Relaxed structures from a DFT study of V on Al's site at the threading mixed (a+c) dislocation in AlN (P63mc)

They can include metastable forms and reference structures, such as a clean host or a free molecule. Learned potentials proposed many of the starting structures, and made any amorphous part.

The defect in the dipole's cell (Al335N336V, net moment 2 μB), relaxed in r2SCAN:
672
Lattice="18.421 -18.8895 1.8583 18.7425 18.8895 -2.6399 0 0 9.9566" pbc="T T T"
N 16.709 11.743 -1.47
N 22.891 11.657 -1.55
Al 27.486 7.235 -1.411
N 19.829 11.699 -1.427
Al 25.936 9.855 -1.273
N 21.554 14.377 -1.282
N 15.322 14.501 -1.337
N 18.47 14.421 -1.243
Al 24.432 7.209 -1.083
Al 13.499 9.944 -1.147
Al 26.066 4.58 -1.047
Al 15.111 7.204 -0.998
Al 22.872 9.873 -1.003
Al 24.458 12.521 -1.023
N 20.384 17.098 -0.975
N 17.301 17.155 -0.962
Al 18.259 7.215 -0.885
Al 21.366 7.202 -0.912
Al 16.655 9.921 -0.94
Al 19.785 9.896 -0.893
Al 15.145 12.656 -0.923
Al 27.89 2.03 -0.771
Al 16.835 4.515 -0.797
Al 19.958 4.518 -0.769
Al 23.035 4.52 -0.843
Al 18.3 12.601 -0.793
Al 21.404 12.57 -0.825
Al 31.402 1.25 -0.672
Al 24.846 1.85 -0.675
Al 34.49 0.988 -0.642
Al 18.682 1.818 -0.578
Al 21.769 1.818 -0.602
Al 16.958 15.334 -0.591
Al 20.067 15.284 -0.575
Al 29.579 -0.489 -0.525
Al 23.589 -0.88 -0.383
Al 26.662 -0.804 -0.39
N 31.871 4.676 -0.305
Al 18.898 18.01 -0.273
Al 25.454 -3.563 -0.11
Al 9.439 0.451 -0.072
Al 33.412 3.706 -0.095
N 30.433 -4.267 -0.037
N 7.095 4.414 -0.014
Al 28.655 -3.458 0.089
Al 6.549 0.776 0.054
Al 3.491 0.866 0.062
Al 27.19 -6.244 0.184
Al 13.179 -3.685 0.234
N 28.979 4.642 0.326
N 8.836 7.1 0.305
Al 5.429 3.536 0.388
Al 30.369 -6.122 0.537
N 10.375 4.27 0.482
N 27.437 7.25 0.468
N 10.407 9.917 0.459
N 8.716 -4.67 0.63
Al 8.62 3.432 0.603
N 25.896 9.88 0.612
Al 11.767 -6.376 0.707
Al 30.55 3.873 0.728
Al 7.196 6.207 0.702
N 11.966 7.118 0.656
N 7.17 -7.277 0.788
N 26.052 4.558 0.833
N 24.412 7.211 0.804
N 13.521 9.946 0.77
N 32.639 -1.579 0.919
Al 29.016 6.4 0.885
N 15.126 7.194 0.915
N 22.848 9.888 0.889
N 24.409 12.559 0.864
Al 10.255 -9.023 0.974
Al 10.271 -3.881 0.997
N 13.679 4.411 0.966
N 23.044 4.507 1.049
Al 10.363 6.124 1.045
N 18.268 7.209 1.019
N 21.364 7.201 0.983
Al 27.47 9.006 1.038
N 16.663 9.926 0.968
N 19.777 9.905 1.007
N 15.156 12.672 0.985
Al 32.233 -3.41 1.088
N 27.938 1.953 1.112
N 16.855 4.495 1.111
N 19.974 4.505 1.131
N 18.284 12.621 1.11
N 21.37 12.597 1.072
Al 8.742 -6.418 1.2
N 5.817 -4.577 1.163
N 31.422 1.385 1.224
N 24.872 1.822 1.224
Al 11.938 8.974 1.199
N 29.555 -0.533 1.347
N 34.496 1.035 1.264
N 12.501 1.61 1.33
N 15.607 1.761 1.315
N 18.703 1.8 1.325
N 21.792 1.801 1.299
Al 25.981 6.346 1.306
N 20.014 15.319 1.325
N 16.909 15.358 1.312
Al 27.621 3.743 1.388
Al 13.556 6.258 1.42
Al 24.406 8.985 1.369
Al 13.519 11.784 1.363
N 7.791 -1.971 1.497
N 20.526 -0.909 1.533
N 23.607 -0.901 1.517
N 26.669 -0.839 1.503
Al 12.162 3.438 1.542
Al 22.927 6.305 1.543
Al 15.076 9.023 1.463
Al 22.907 11.652 1.539
N 4.721 -1.838 1.603
N 11.319 -1.333 1.633
N 14.353 -0.997 1.636
N 17.441 -0.92 1.57
Al 34.261 -0.799 1.612
Al 24.615 3.632 1.639
Al 16.714 6.314 1.599
Al 19.838 6.311 1.635
Al 18.22 9.013 1.584
Al 21.33 8.99 1.553
Al 16.691 11.727 1.602
N 18.85 18.05 1.625
N 22.322 -14.389 1.711
N 19.205 -14.339 1.726
Al 7.38 -3.752 1.726
N 22.345 -3.619 1.734
Al 15.322 3.582 1.719
Al 19.826 11.687 1.651
Al 15.256 14.461 1.7
N 19.245 -3.616 1.755
N 25.476 -3.593 1.795
Al 31.316 -0.513 1.754
N 9.412 0.483 1.79
Al 18.451 3.613 1.776
Al 21.549 3.61 1.752
N 33.387 3.784 1.776
Al 18.44 14.393 1.828
Al 21.539 14.355 1.8
Al 18.836 -17.979 1.946
N 16.151 -14.27 1.884
N 20.932 -11.687 1.873
N 24.08 -11.736 1.932
N 22.55 -9.02 1.936
N 20.94 -6.318 1.877
N 24.066 -6.322 1.915
N 16.175 -3.636 1.865
N 6.557 0.815 1.944
Al 23.375 0.917 1.937
Al 26.476 0.995 1.875
Al 29.576 1.379 1.909
N 17.835 -11.645 1.972
N 19.431 -8.992 1.959
N 17.844 -6.31 1.962
Al 4.389 -3.646 1.979
N 28.67 -3.479 1.991
Al 14.128 0.832 2.011
N 3.509 0.895 1.96
Al 17.199 0.896 1.992
Al 20.284 0.905 1.975
Al 33.036 2.002 2.03
N 16.343 -8.981 2.131
N 25.695 -9.027 2.058
N 27.217 -6.263 2.091
N 13.153 -3.761 2.101
Al 17.277 17.119 2.111
Al 20.357 17.071 2.1
Al 20.73 -15.298 2.213
N 14.768 -11.609 2.246
N 14.779 -6.343 2.185
Al 19.02 -1.804 2.21
Al 22.104 -1.801 2.183
Al 25.196 -1.763 2.192
Al 28.294 -1.632 2.188
Al 11.172 0.52 2.177
Al 17.662 -15.258 2.294
Al 15.949 -1.826 2.284
Al 9.484 -1.489 2.332
Al 6.339 -1.021 2.278
Al 3.237 -0.927 2.334
N 5.451 3.571 2.295
Al 22.474 -12.618 2.425
N 13.267 -8.975 2.447
Al 20.816 -4.508 2.378
Al 23.934 -4.498 2.398
Al 12.899 -1.971 2.395
Al 19.373 -12.582 2.451
Al 20.984 -9.903 2.512
Al 19.406 -7.2 2.525
Al 22.507 -7.212 2.495
N 30.408 -6.135 2.464
Al 17.742 -4.507 2.454
Al 27.111 -4.414 2.534
N 8.634 3.435 2.493
N 30.415 3.71 2.498
Al 16.318 -12.537 2.64
Al 17.901 -9.88 2.618
Al 24.105 -9.93 2.557
Al 25.647 -7.195 2.6
N 11.716 -6.345 2.586
Al 8.19 1.592 2.649
N 7.223 6.224 2.611
N 11.726 -11.6 2.666
Al 16.346 -7.204 2.692
Al 14.72 -4.553 2.653
Al 5.107 1.741 2.655
Al 2.024 1.8 2.659
Al 27.246 -9.946 2.751
N 10.145 -3.664 2.768
Al 31.959 4.607 2.808
N 28.957 6.363 2.765
Al 14.84 -9.856 2.879
N 10.205 -8.998 2.855
Al 28.799 -7.12 2.856
N 27.423 8.981 2.922
Al 13.296 -12.485 3.037
Al 13.297 -7.211 3.009
N 32.162 -3.438 2.98
Al 7.098 4.374 3.048
N 10.419 6.125 2.968
N 8.688 -6.365 3.079
Al 11.704 -4.557 3.102
Al 30.427 -4.305 3.077
N 11.972 8.962 3.117
N 25.928 6.313 3.192
Al 11.788 -9.856 3.264
N 27.523 3.671 3.253
N 13.584 6.243 3.331
N 24.369 8.968 3.258
N 13.543 11.795 3.28
Al 10.262 -7.251 3.448
N 12.142 3.449 3.435
Al 29.089 4.619 3.443
N 22.887 6.281 3.437
Al 8.806 7.087 3.365
N 15.093 9.022 3.374
N 21.311 8.983 3.449
N 22.89 11.657 3.428
N 34.218 -0.768 3.504
N 24.55 3.591 3.531
N 16.71 6.301 3.504
N 19.814 6.295 3.535
N 18.218 9.014 3.487
Al 10.375 9.908 3.521
N 16.703 11.749 3.511
N 7.28 -3.667 3.592
N 31.292 -0.532 3.626
N 15.3 3.561 3.626
Al 10.42 4.297 3.567
Al 27.485 7.235 3.567
N 19.828 11.699 3.551
N 15.305 14.518 3.626
Al 8.834 -4.628 3.748
N 18.417 3.588 3.68
N 21.502 3.579 3.651
Al 11.948 7.127 3.717
Al 25.935 9.855 3.705
N 18.468 14.421 3.732
N 21.554 14.377 3.695
N 18.85 -17.949 3.847
N 23.325 0.879 3.839
N 26.426 0.952 3.777
N 29.531 1.321 3.798
Al 13.498 9.947 3.831
Al 7.217 -7.26 3.886
N 4.321 -3.601 3.87
N 14.101 0.798 3.906
N 17.163 0.863 3.891
N 20.24 0.872 3.876
N 33.021 2.048 3.91
Al 26.066 4.58 3.931
Al 24.432 7.209 3.895
Al 32.624 -1.664 3.98
Al 13.655 4.453 4.027
Al 15.111 7.205 3.98
Al 16.652 9.924 4.038
Al 22.872 9.873 3.975
Al 24.458 12.521 3.955
Al 15.135 12.665 4.05
N 20.383 17.099 4.003
N 17.299 17.158 4.016
N 20.746 -15.271 4.116
N 18.977 -1.837 4.109
N 22.063 -1.834 4.084
N 25.158 -1.801 4.094
N 28.246 -1.686 4.083
N 11.153 0.551 4.053
Al 23.035 4.52 4.135
Al 18.258 7.216 4.093
Al 21.365 7.203 4.066
Al 19.784 9.896 4.085
N 17.666 -15.227 4.189
N 15.907 -1.865 4.18
N 9.426 -1.383 4.234
N 6.281 -0.967 4.18
N 3.181 -0.881 4.234
Al 27.889 2.029 4.205
Al 16.834 4.515 4.181
Al 19.957 4.519 4.209
Al 18.299 12.602 4.186
Al 21.403 12.57 4.154
N 19.372 -12.562 4.347
N 22.485 -12.596 4.327
Al 5.83 -4.599 4.261
N 17.698 -4.536 4.348
N 20.783 -4.531 4.278
N 23.91 -4.521 4.304
N 12.88 -2.025 4.274
Al 34.483 0.981 4.332
Al 31.399 1.244 4.303
Al 24.844 1.851 4.302
N 20.978 -9.895 4.412
N 19.38 -7.209 4.421
N 22.497 -7.22 4.399
N 27.086 -4.45 4.445
Al 12.502 1.675 4.4
Al 15.591 1.792 4.39
Al 18.681 1.818 4.401
Al 21.767 1.819 4.376
Al 16.966 15.338 4.387
Al 20.068 15.285 4.402
N 16.302 -12.513 4.526
N 17.879 -9.872 4.511
N 24.115 -9.926 4.464
N 25.653 -7.21 4.512
N 14.658 -4.589 4.538
Al 29.569 -0.493 4.456
N 8.138 1.655 4.54
Al 17.366 -17.038 4.573
N 16.303 -7.217 4.581
Al 7.738 -2.045 4.595
Al 17.424 -0.896 4.647
Al 20.504 -0.891 4.61
Al 23.584 -0.879 4.596
Al 26.651 -0.8 4.584
N 1.979 1.842 4.558
N 5.066 1.787 4.555
N 27.272 -9.959 4.668
Al 4.69 -1.87 4.68
Al 11.289 -1.214 4.728
Al 14.339 -0.955 4.712
N 31.873 4.677 4.673
Al 18.9 18.011 4.706
Al 19.243 -14.373 4.809
Al 22.343 -14.418 4.785
N 14.802 -9.862 4.765
N 28.821 -7.148 4.775
Al 19.231 -3.598 4.834
Al 22.321 -3.601 4.808
N 13.252 -12.501 4.914
N 13.24 -7.238 4.894
Al 16.174 -3.61 4.95
Al 25.44 -3.566 4.863
Al 9.438 0.451 4.906
Al 33.412 3.703 4.883
Al 16.211 -14.31 4.976
Al 20.946 -11.7 4.951
Al 24.074 -11.749 5
Al 19.442 -8.99 5.041
Al 22.544 -9.018 5.01
Al 17.849 -6.297 5.046
Al 20.932 -6.305 4.954
Al 24.045 -6.306 4.987
N 11.62 -4.636 4.97
N 30.308 -4.317 4.957
Al 6.548 0.776 5.032
Al 3.49 0.865 5.04
N 7.095 4.413 4.964
Al 17.87 -11.66 5.058
N 11.741 -9.879 5.145
Al 25.674 -9.027 5.124
Al 28.6 -3.454 5.06
Al 16.371 -8.979 5.219
Al 27.184 -6.245 5.157
Al 13.179 -3.685 5.213
Al 14.824 -11.63 5.339
N 10.204 -7.281 5.328
Al 14.8 -6.323 5.279
N 28.98 4.643 5.304
N 8.835 7.099 5.283
Al 5.429 3.536 5.366
N 27.437 7.25 5.447
N 10.403 9.912 5.438
Al 13.311 -8.987 5.542
Al 30.342 -6.141 5.51
N 10.375 4.27 5.46
N 8.716 -4.67 5.609
Al 8.62 3.432 5.581
N 11.966 7.118 5.635
N 25.896 9.88 5.59
Al 11.767 -6.376 5.686
Al 30.551 3.874 5.704
Al 7.195 6.206 5.68
N 13.523 9.947 5.748
Al 11.786 -11.626 5.764
N 7.17 -7.277 5.766
N 26.051 4.559 5.811
N 24.412 7.211 5.782
N 24.41 12.559 5.843
N 32.638 -1.567 5.893
N 13.678 4.411 5.944
Al 29.016 6.401 5.863
N 15.126 7.193 5.893
N 16.663 9.927 5.945
N 22.849 9.888 5.867
Al 10.255 -9.023 5.952
Al 10.271 -3.881 5.976
N 23.043 4.508 6.027
Al 10.363 6.124 6.023
N 18.268 7.209 5.997
N 21.364 7.201 5.962
Al 27.47 9.006 6.016
N 19.778 9.905 5.985
N 21.371 12.596 6.05
N 15.158 12.683 5.961
N 5.817 -4.577 6.142
N 27.937 1.956 6.089
N 16.855 4.495 6.089
N 19.974 4.505 6.109
N 18.287 12.622 6.088
Al 8.742 -6.418 6.178
Al 32.31 -3.37 6.178
N 34.496 1.04 6.238
N 31.421 1.389 6.2
N 24.868 1.826 6.202
Al 11.938 8.974 6.177
N 29.549 -0.527 6.329
N 12.501 1.61 6.308
N 15.607 1.761 6.294
N 18.703 1.8 6.303
N 21.79 1.801 6.277
Al 25.98 6.347 6.284
Al 24.407 8.985 6.347
Al 13.525 11.784 6.348
N 20.022 15.32 6.302
N 16.933 15.362 6.29
Al 27.621 3.746 6.365
Al 13.556 6.258 6.399
Al 15.077 9.023 6.442
N 17.322 -16.997 6.47
N 7.791 -1.971 6.475
N 17.44 -0.92 6.548
N 20.524 -0.909 6.511
N 23.602 -0.9 6.495
N 26.653 -0.826 6.477
Al 12.161 3.438 6.521
Al 22.927 6.306 6.521
Al 21.33 8.989 6.531
Al 22.908 11.652 6.517
N 4.721 -1.837 6.581
N 11.319 -1.333 6.611
N 14.353 -0.997 6.614
Al 34.267 -0.789 6.592
Al 24.614 3.634 6.618
Al 16.714 6.314 6.577
Al 19.838 6.311 6.613
Al 18.22 9.013 6.562
Al 16.693 11.728 6.577
Al 19.827 11.686 6.63
N 18.858 18.052 6.603
N 22.321 -14.389 6.689
N 19.204 -14.34 6.705
Al 7.38 -3.752 6.704
N 19.243 -3.616 6.734
N 22.339 -3.619 6.712
Al 31.311 -0.504 6.733
Al 15.322 3.582 6.697
Al 21.549 3.611 6.731
Al 15.301 14.461 6.714
N 16.175 -3.636 6.843
N 25.456 -3.591 6.771
N 9.412 0.483 6.769
Al 18.451 3.613 6.755
N 33.387 3.785 6.754
Al 18.454 14.392 6.81
Al 21.543 14.355 6.779
Al 18.833 -17.981 6.923
N 16.15 -14.272 6.862
N 20.932 -11.687 6.851
N 24.079 -11.737 6.91
N 19.43 -8.993 6.938
N 22.549 -9.021 6.914
N 17.843 -6.31 6.94
N 20.939 -6.318 6.855
N 24.062 -6.322 6.894
N 28.577 -3.44 6.941
N 6.557 0.816 6.922
N 3.508 0.895 6.938
Al 23.373 0.918 6.916
Al 26.471 1.003 6.853
Al 29.576 1.39 6.889
N 17.835 -11.646 6.95
N 25.694 -9.028 7.036
Al 4.389 -3.646 6.957
Al 14.128 0.832 6.989
Al 17.198 0.896 6.97
Al 20.283 0.905 6.954
Al 33.035 2.004 7.009
N 16.343 -8.981 7.109
N 27.211 -6.259 7.07
N 13.153 -3.761 7.08
Al 17.288 17.123 7.091
Al 20.362 17.071 7.079
Al 20.729 -15.299 7.191
N 14.768 -11.609 7.224
N 14.779 -6.343 7.163
Al 19.018 -1.804 7.188
Al 22.101 -1.801 7.162
Al 25.189 -1.76 7.17
Al 28.268 -1.609 7.161
Al 11.172 0.52 7.155
Al 17.661 -15.26 7.272
Al 15.948 -1.826 7.262
Al 9.484 -1.489 7.31
Al 6.339 -1.02 7.256
Al 3.237 -0.926 7.312
N 5.451 3.571 7.274
Al 19.373 -12.582 7.429
Al 22.473 -12.618 7.403
N 13.268 -8.975 7.426
N 30.396 -6.171 7.439
Al 17.741 -4.508 7.433
Al 20.812 -4.508 7.356
Al 23.925 -4.498 7.377
Al 12.899 -1.971 7.373
Al 20.983 -9.904 7.491
Al 24.104 -9.931 7.535
Al 19.405 -7.201 7.504
Al 22.506 -7.213 7.473
Al 27.08 -4.408 7.516
N 8.634 3.436 7.471
N 30.414 3.709 7.474
Al 16.318 -12.538 7.618
N 11.726 -11.599 7.644
Al 17.901 -9.88 7.597
Al 25.644 -7.196 7.576
N 11.716 -6.345 7.565
Al 14.719 -4.553 7.632
Al 8.19 1.592 7.628
Al 5.107 1.741 7.634
Al 2.025 1.8 7.637
N 7.224 6.225 7.59
Al 27.243 -9.95 7.731
Al 16.345 -7.204 7.671
N 10.145 -3.664 7.746
N 28.957 6.362 7.743
N 10.205 -8.998 7.833
Al 28.783 -7.131 7.844
Al 31.959 4.607 7.786
Al 14.84 -9.857 7.857
V 30.358 -4.232 7.918
N 10.419 6.126 7.946
N 27.423 8.981 7.9
Al 13.296 -12.485 8.015
Al 13.297 -7.211 7.988
N 32.257 -3.376 8.043
Al 7.098 4.375 8.027
N 8.688 -6.365 8.057
Al 11.704 -4.557 8.08
N 11.974 8.963 8.094
Al 11.788 -9.856 8.242
N 27.523 3.671 8.231
N 25.928 6.313 8.171
N 24.369 8.968 8.236
N 13.584 6.243 8.309
Al 8.807 7.089 8.344
N 13.552 11.791 8.262
Al 10.262 -7.251 8.426
N 12.142 3.449 8.413
Al 29.09 4.618 8.422
N 22.887 6.281 8.416
N 15.095 9.02 8.352
N 21.311 8.983 8.427
N 34.238 -0.752 8.483
N 24.551 3.591 8.51
Al 10.42 4.297 8.545
N 16.71 6.3 8.483
N 19.814 6.294 8.513
N 18.219 9.012 8.465
Al 10.381 9.913 8.501
N 7.281 -3.667 8.57
N 31.303 -0.523 8.602
N 15.301 3.561 8.604
N 21.502 3.579 8.63
Al 8.834 -4.628 8.726
N 18.418 3.587 8.659
Al 11.948 7.127 8.695
N 18.85 -17.948 8.825
N 4.324 -3.601 8.848
N 23.327 0.878 8.817
N 26.429 0.951 8.757
N 29.535 1.326 8.778
Al 7.218 -7.26 8.864
N 14.101 0.798 8.885
N 17.163 0.863 8.87
N 20.241 0.871 8.855
N 33.025 2.052 8.89
Al 32.651 -1.636 8.974
N 11.154 0.551 9.031
Al 13.655 4.453 9.005
N 20.746 -15.27 9.094
N 18.979 -1.837 9.087
N 22.067 -1.834 9.064
N 25.166 -1.801 9.073
N 28.261 -1.685 9.062
N 17.666 -15.226 9.167
Al 5.832 -4.6 9.239
N 15.907 -1.865 9.158
N 9.427 -1.383 9.213
N 6.282 -0.966 9.158
N 3.184 -0.88 9.212
N 19.372 -12.561 9.325
N 22.486 -12.595 9.306
N 17.7 -4.535 9.326
N 20.786 -4.53 9.257
N 23.92 -4.52 9.285
N 12.88 -2.025 9.253
N 20.978 -9.895 9.39
N 24.116 -9.924 9.443
N 19.381 -7.209 9.4
N 22.499 -7.219 9.377
N 27.115 -4.445 9.436
Al 12.503 1.675 9.378
Al 15.591 1.791 9.368
N 16.302 -12.512 9.505
N 17.88 -9.872 9.489
N 25.658 -7.207 9.49
N 14.658 -4.589 9.516
N 8.139 1.655 9.519
N 1.982 1.843 9.536
N 5.067 1.788 9.533
Al 17.367 -17.036 9.551
N 27.275 -9.955 9.647
N 16.303 -7.217 9.56
Al 7.739 -2.046 9.574
Al 17.424 -0.896 9.626
Al 20.506 -0.891 9.589
N 14.802 -9.862 9.743
Al 4.692 -1.87 9.659
Al 11.29 -1.214 9.706
Al 14.34 -0.955 9.69
Al 19.243 -14.372 9.787
Al 22.343 -14.418 9.763
N 28.833 -7.134 9.76
Al 19.232 -3.598 9.813
Al 22.326 -3.601 9.787
N 13.251 -12.501 9.893
Al 20.947 -11.699 9.929
N 13.24 -7.238 9.872
Al 20.933 -6.305 9.933
N 11.62 -4.636 9.949
Al 16.175 -3.61 9.928
Al 16.211 -14.31 9.954
Al 17.87 -11.66 10.037
Al 24.075 -11.748 9.979
Al 19.442 -8.99 10.019
Al 22.545 -9.017 9.988
Al 17.85 -6.297 10.024
Al 24.049 -6.306 9.966
N 11.741 -9.879 10.124
Al 25.675 -9.026 10.104
Al 16.371 -8.979 10.198
Al 14.824 -11.631 10.317
N 10.204 -7.281 10.306
Al 14.8 -6.323 10.257
Al 13.311 -8.987 10.52
Al 11.786 -11.627 10.743
N 17.327 -16.993 11.449
